First-principles data

1. CaPdPtGa5 (space group Imm2): r2SCAN real part of the dielectric constant at a wavelength of 633 nm -13, dielectric loss factor ε″ at 633 nm wavelength 27
2. α-CoI2 (space group P-3m1): r²SCAN+U+rVV10 avg. Bader vol. (Co) 12.9 Å³, avg. Bader vol. (I) 40.5 Å³